Task: estimate the PBEsol result for Co3Ni3Cd2N2 (Pmmm).
Answer: lattice parameter along the a axis 3.731 Å, unit cell dimension b 3.790 Å, c 7.700 Å, D_calc 9.236 g/cm^3, average nearest-neighbor distance 2.042 Å and d_min(N–first shell) 1.865 Å